First-principles data

| Crystal | Space group | Functional | Shear modulus [GPa] | Young's modulus of elasticity [GPa] |
|---|---|---|---|---|
| SnB₂O₄ | Pbcn, #60 | r2SCAN meta-GGA | 33 | 82 |